Computed values

Calculations on an O atom (bonded to 2 In and 2 Zn at 1.91 to 2.31 Å) in amorphous InGaZnO4 (cooled at 270 K/ps) (defect-free, quenched sample 7) with r²SCAN (remark: such values missed their lab check; a learned potential made the glass) yield a ¹⁷O quadrupolar coupling constant C_Q of -3.33 MHz and a quadrupole asymmetry parameter η of 0.47.